{"compound": "hexagonal RuGe", "space_group": "P63/mmc", "system": "initially wurtzite", "method": "SCAN", "remark": "doubtful: it includes the strain energy of another functional's geometry", "energy relative to the P213 structure [meV/atom]": 518.3}
{"compound": "FeSi", "space_group": "F-43m", "method": "PBE", "remark": "doubtful: it includes the strain energy of another functional's geometry", "energy relative to the P213 structure [meV/atom]": 1250}
{"compound": "B2 nickel monosilicide", "space_group": "Pm-3m", "method": "PBEsol", "remark": "doubtful: it includes the strain energy of another functional's geometry", "energy relative to the P213 structure [meV/atom]": 121.8}
{"compound": "CsCl-type CoSi", "space_group": "Pm-3m", "method": "r2SCAN", "remark": "doubtful: it includes the strain energy of another functional's geometry", "energy relative to the P213 structure [meV/atom]": 154.2}
{"compound": "low cristobalite (silica)", "method": "revPBE", "energy relative to the P213 structure [meV/atom]": -2.17}
{"compound": "CrSi", "space_group": "P63/mmc", "method": "SCAN", "remark": "doubtful: it includes the strain energy of another functional's geometry", "energy relative to the P213 structure [meV/atom]": 674.6}
{"compound": "cubic HfSn", "space_group": "Pm-3m", "method": "MACE-MPA-0 (machine-learned potential)", "energy relative to the P213 structure [meV/atom]": 212.2}
{"compound": "rhombohedral PtAl", "space_group": "R-3m", "method": "PBE", "remark": "doubtful: it includes the strain energy of another functional's geometry", "energy relative to the P213 structure [meV/atom]": 252.2}
{"compound": "cubic ruthenium monosilicide", "space_group": "F-43m", "method": "LDA", "remark": "doubtful: it includes the strain energy of another functional's geometry", "energy relative to the P213 structure [meV/atom]": 1067}